- amorphous SiO2 with 4.1 Si-CH3 per nm², etch step (*O)3Si(CH3) + HF(g) + H2O(g) → (*O)2SiF(CH3) + *OH + H2O(g) (HF breaking the Si-O back bond, with H2O as the proton's relay), at the Si that starts bonded to O at 1.61, O at 1.64, O at 1.66 and C at 1.84 Å, whose 1.66 Å bond breaks, 1.45 nm² cell: transition-state theory on HSE06-D3(BJ)//r²SCAN+rVV10 with a CCSD(T) cluster correction (remark: r2SCAN+rVV10 missed its lab check on barriers; may include the release of crowding strain; one patch of a glass that a learned potential made; one site of one small amorphous model) log₁₀ of the surface reaction rate constant k (s⁻¹) from the adsorbed state at 25 °C -9.5, log₁₀ of the surface reaction rate constant k (s⁻¹) from the adsorbed state at 250 °C -1.1, log₁₀ of the surface reaction rate constant k (s⁻¹) from the adsorbed state at 600 °C 3.4